[r²SCAN+U] LaMnAlO4 [I4mm, tetragonal]: calculated minimum direct energy gap = 3.85 eV
[DFT (r2SCAN)] Ba3Sn4Ge2 [Pnma]: net spin moment = 0.00 Bohr magnetons per atom
[DFT (r2SCAN)] BaY2SnSe6 [P-1]: net spin moment = 0.00 Bohr magnetons per atom
[DFT (PBEsol)] TiFeSi [Pnma, orthorhombic]: net spin moment = 0.00 Bohr magnetons per atom
[DFT (r2SCAN)] Hf2IrAuGe2 [P21/m, monoclinic]: G = 77 GPa, modulus of elasticity in tension = 202 GPa
[r²SCANh] GaIrWO6 [P42nm, tetragonal]: calculated band gap E_g = 1.66 eV
[DFT (r2SCAN)] Sr2Th4H13 [P4mm, tetragonal]: density = 7.39 g/cm³, E_compound − E_competing phases = 52 meV/atom, cohesive energy per atom = 3.58 eV per atom, DOS at E_F = 0.29 per eV per atom
[DFT (r2SCAN)] CaCuMgVSe4 [R3m, rhombohedral] (remark: the magnetic order is undecided): largest atomic magnetic moment = 2.16 μ_B, μ_0M = 0.15 T, modulus of the electron spin polarization P(E_F) = 74 %, energy of the lowest non-ferromagnetic order relative to the ferromagnetic state = 0.0 meV per magnetic atom
[r²SCAN+rVV10] TiMnRuGa [F-43m]: bulk modulus = 149 GPa
[hybrid DFT (HSE06)] perovskite CaMnO3 [Pnma, orthorhombic]: mean altermagnetic spin-splitting energy calculated with the HSE06 hybrid functional = 0.030 eV
[mBJ] RbK2LiGe2Si2 [Pnma, orthorhombic]: calculated mBJ band gap indirectness (E_dir − E_g) = 0.02 eV
[DFT (r²SCAN)] alpha-quartz-type FePO4 [P3121, trigonal], start: r²SCAN: energy gap E_g of the r²SCAN calculation used as input to G₀W₀ = 2.35 eV